Simulation summary

skutterudite LaRu4P12
functional: SCAN
volume: 15.4 Å³ per atom